First-principles data

compound & symmetry & theory & magnitude of the Cu quadrupole coupling constant [MHz] & highest zero-field quadrupole resonance frequency of the Cu nuclei [MHz] \\
\hline
MgPd8Cu2 & C2/m & DFT-r2SCAN & 3.44 & 1.86 \\